compound & space group & method & volume [Å³/atom] \\
\hline
Ru$_{8}$W & I4/mmm & DFT (PBEsol) & 13.6 \\